Calculated properties

Crystal; Symmetry; Case; Theory; Result
AlIn₂AsSb₂; Imm2, No. 44; pressure: 3 GPa; r2SCAN; theoretical band gap 0.69 eV
aktashite (Hg₃Cu₆As₄S₁₂); -; under uniaxial strain of -3% in the [0001] direction, other dimensions fixed; PBEsol; me* 0.10 m_e